With r2SCAN meta-GGA, we obtain for AlCo$_{3}$ (Fm$\bar{3}$m, no. 225) a D(E$_{F}$) of 0.71 per eV per atom.

Calculations on Cs3UCl7 (Cm) with r2SCAN+U yield a nearest-neighbour U–Cl distance of 2.66 angstrom and a nearest-neighbour Cs–Cl distance of 3.36 angstrom.

Calculations on Sb$_{4}$SnSr$_{2}$ (P$\bar{4}$m2, no. 115) with r2SCAN+rVV10 yield an electric field gradient V$_{zz}$ at Sr of -2.16 ×10²¹ V/m², a η$_{Q}$(Sr) of 0.22, an abs(C$_{Q}$) for Sr of 15.9 MHz, a Sr NQR frequency ν$_{NQR}$ (highest line) of 2.64 MHz, an electric field gradient V$_{zz}$ at Sn of 0.18 ×10²¹ V/m² and a η$_{Q}$(Sn) of 0.00.

With r2SCAN meta-GGA, we obtain for Cu$_{2}$LaNi (P$\bar{1}$, no. 2) a real relative permittivity (n² − k²) at 633 nm of 0.48 and an ε$_{2}$ at 633 nm of 20.

Calculations on Cl$_{4}$CsGd (P$\bar{1}$, no. 2) with r2SCAN+rVV10 yield an E$_{hull}$ of 13 meV atom⁻¹, a cohesive energy E$_{c}$ of 4.33 eV per atom and a mass density of 3.97 g cm⁻³.

With r2SCAN meta-GGA, we obtain for sulvanite-type Cu$_{3}$Se$_{4}$Ta (P$\bar{4}$3m, no. 215) a ⟨q$_{Bader}$⟩(Cu) of 0.35 e, a ⟨q$_{Bader}$⟩(Ta) of 1.67 e and a ⟨q$_{Bader}$⟩(Se) of -0.68 e.

Calculations on F$_{11}$Hf$_{2}$NaZn (C2/m, no. 12) with r2SCAN shifted to the HSE06 gap yield a n(0) of 1.46, an ion-clamped dielectric constant of 2.14, a 589 nm refractive index of 1.47, a long-wavelength Δn of 0.021, a birefringence at 589 nm of 0.022 and an Abbe number of 93.

Calculations on Al$_{7}$Zn$_{3}$ (C2/m, no. 12) with r2SCAN meta-GGA yield a 11 component of the elastic stiffness tensor in Voigt notation of 135 GPa, a 12 component of the elastic stiffness tensor in Voigt notation of 71.9 GPa, a 13 component of the elastic stiffness tensor in Voigt notation of 64.9 GPa, a 22 component of the elastic stiffness tensor in Voigt notation of 128 GPa, a 23 component of the elastic stiffness tensor in Voigt notation of 67.9 GPa and a 33 component of the elastic stiffness tensor in Voigt notation of 134 GPa.